First-principles data

[Sb(OH)3] in water, trigonal pyramidal, S = 0 / B3LYP-D4/C-PCM with 12 explicit outer waters / mean bond length from Sb to hydroxide 2.014 Å / mean number of hydrogen bonds donated to the outer waters 3 / mean number of hydrogen bonds accepted from the outer waters 4